O1 Sr3 Zn1 (Pm-3m), (100) face
functional: r2SCAN
r2SCAN E_ads(NH3, molecular): -0.55 eV

C15 HfNi2 (Fd-3m), (100) face
functional: r2SCAN
r2SCAN E_ads(NH3, molecular): -1.33 eV

Sc3AsS2 (Immm), (103) surface
functional: r2SCAN
r2SCAN E_ads(NH3, molecular): -0.90 eV

Bi1 C1 Hf2 (P6_3/mmc), (0001) face
functional: r2SCAN
r2SCAN E_ads(NH3, molecular): -1.09 eV

Ba9 H1 In4 (I4/m), (100) face
functional: r2SCAN
r2SCAN E_ads(NH3, molecular): -0.70 eV

MnFeAl12 (Amm2), (111) surface
functional: r2SCAN
r2SCAN E_ads(NH3, molecular): -1.05 eV

EuZnGe (P63/mmc), (10-12) surface
functional: r2SCAN
r2SCAN E_ads(NH3, molecular): -0.84 eV

Ge1 Te1 Th1 (I4/mmm), (001) face
functional: r2SCAN
r2SCAN E_ads(NH3, molecular): -0.79 eV

N3 Nb1 Sc2 (I4/mmm), (110) face
functional: r2SCAN
r2SCAN E_ads(NH3, molecular): -0.71 eV

Hf2Cu2Ga3 (Cmmm), (010) surface
functional: r2SCAN
r2SCAN E_ads(NH3, molecular): -1.40 eV

Co1 Si2 Tb1 (Cmcm), (110) face
functional: r2SCAN
r2SCAN E_ads(NH3, molecular): -1.05 eV

epsilon-Cu15Si4, (111) face
functional: r2SCAN
r2SCAN E_ads(NH3, molecular): -1.10 eV

Mo12 Ni1 Si3 (Pmmm), (212) face
functional: r2SCAN
r2SCAN E_ads(NH3, molecular): -1.39 eV

Eu3 Ge5 (Cmcm), (111) face
functional: r2SCAN
r2SCAN E_ads(NH3, molecular): -0.76 eV

La3 Tl1 (Pm-3m), (111) face
functional: r2SCAN
r2SCAN E_ads(NH3, molecular): -0.74 eV

Dy3SiS2 (Immm), (103) surface
functional: r2SCAN
r2SCAN E_ads(NH3, molecular): -0.96 eV

In1 Mo1 Zr2 (Fm-3m), (110) face
functional: r2SCAN
r2SCAN E_ads(NH3, molecular): -1.19 eV

N5 Nb1 Ti4 (I4/m), (310) face
functional: r2SCAN
r2SCAN E_ads(NH3, molecular): -0.94 eV

Ho4 Si1 Te3 (Cmmm), (201) face
functional: r2SCAN
r2SCAN E_ads(NH3, molecular): -1.08 eV

Ta3SnC (Cmcm), (130) surface
functional: r2SCAN
r2SCAN E_ads(NH3, molecular): -1.14 eV

Au1 Ge1 La1 (P6_3mc), (10-12) face
functional: r2SCAN
r2SCAN E_ads(NH3, molecular): -0.94 eV

Bi4 Sc5 Se1 (I4/mmm), (001) face
functional: r2SCAN
r2SCAN E_ads(NH3, molecular): -0.97 eV

Mg7 O2 Sn3 (Cmmm), (010) face
functional: r2SCAN
r2SCAN E_ads(NH3, molecular): -1.03 eV

C4 Nb4 Ti1 (I4/m), (001) face
functional: r2SCAN
r2SCAN E_ads(NH3, molecular): -0.96 eV